a-In–Ga–Zn–O with cation ratio In:Ga:Zn = 2:1:1, In atom (bonded to 6 O; 3.88 Å from the defect) at an O vacancy holding one H (charge -1; as H on metal; the missing O was bonded to 3 In and 1 Zn; nearest metals Zn at 1.8 Å, In at 2.2 Å, In at 2.7 Å, In at 2.8 Å and In at 3.4 Å); r2SCAN (remark: such values missed their lab check, which had only other elements; a learned potential made the glass; it may ionize in a larger cell; metals trap two of the electrons, and in HSE06 such forms are almost never as stable as charge +1); nuclear quadrupole interaction constant C_Q(¹¹⁵In) -238 MHz; quadrupole asymmetry parameter η 0.51
gas-phase dissociative ionization e⁻ + iBu → Me2C=CH2⁺ + H + 2 e⁻, parent molecule: isobutyl radical; ωB97M-V//ωB97X-D3(BJ) (remark: not checked against measurements); thermochemical threshold at 0 K 10.17 eV
S atom in an interstitial site of the asymmetric 70° (10 6̄ 4̄ 1)/(8 6̄ 2̄ 9̄) GB in hcp Ru, site ranked 25 of 76 from the most stable by a learned potential, 0.99 solute atoms per nm²; PBEsol + Landauer transport (remark: the same calculation in r2SCAN missed its lab check on pure metals' clean boundaries); solute contribution to the specific grain boundary resistance 0.096 fΩ m²; areal resistance 0.859 fΩ m²; mean electron reflection probability for incidence from the (10 6̄ 4̄ 1) grain 54.7 %; mean electron reflection probability for incidence from the (8 6̄ 2̄ 9̄) grain 60.2 %; Landauer conductance per unit area 0.6687 ×10¹⁵ S/m²
clean c-TaN(100) with a distorted structure, C atom (in C5H7O; bonded to 3 H and C; one of 2 alike) of reacted acetylacetone (enol) (split into C5H7O (on Ta) and OH (on Ta)), coverage 0.65 per nm²; r2SCAN+rVV10 (remark: the thin slab distorts; the surface is metastable, as it has a lower form; other products may be lower); C–H bond length 1.10 Å; C–C bond length 1.51 Å; height above the topmost non-hydrogen atom of the adsorbate-free surface 2.2 Å
an extra Mo atom in amorphous W39Si23N38, relaxed from the largest voids, mean over sites; PBEsol on r2SCAN geometries (remark: the same calculation in r2SCAN missed its lab check; a learned potential made the glass; the glass settled further at some sites; single hops understate the barrier to diffusion); smallest single-jump activation barrier 2.06 eV; E_sol at the TS of the minimum-barrier hop (vs. bulk Mo) 1.83 eV
amorphous In-Ga-Zn oxide (In:Ga:Zn = 4:2:3), O atom (neighbours Zn at 1.89 Å (which has 4 O), Zn at 1.96 Å (4 O), In at 2.05 Å (4 O), In at 2.62 Å (6 O); 1.84 Å from the defect) at an O vacancy (charge +2; the missing O was bonded to 2 In, 1 Ga and 1 Zn; nearest metals Zn at 2.0 Å, In at 2.2 Å, Ga at 2.3 Å, In at 2.6 Å and Zn at 3.1 Å), 1 eV broadening, energy scale calibrated to ZnO's measured peak; r2SCAN with a full core hole (remark: not checked against measurements; a learned potential made the glass); O K-edge σ_abs at peak 1 of 3 0.96 Mb; O K-edge XAS peak cross-section (peak 2 of 3) 0.97 Mb; σ_peak (O K-edge XAS, peak 3 of 3) 0.56 Mb
hydroxylated monoclinic HfO2(-111), with 2.3 terminal OH and 2.3 bridging OH per nm², band of the umbrella of CH3 bonded to Si (3 modes per cell) at the reacting site after the step O-H* + SiMe3(NMe2) → O-SiMe3* + HNMe2, 1.3 nm² cell; r2SCAN+rVV10 (remark: not checked against measurements; the product may have lower forms); infrared intensity per cell for polarization perpendicular to the surface 13 km/mol
rupture of the silicon–oxygen bond of the low-k organosilicate model compound Si(OSiH₃)₂(CH₃)-OSiH₃ by the HF₂⁻ anion in an aqueous medium, 3 further explicit waters, etchant at 1 mol/L, associative path; DLPNO-CCSD(T)/CBS//B3LYP-D4 plus ωB97M-V/SMD solvation (remark: this method missed its lab check); largest free energy barrier at 25 °C measured from the reactants or any preceding minimum 70.8 kJ mol⁻¹; log10 of the Eyring rate constant per bond (s⁻¹) at 25 °C and 1 M etchant 0.4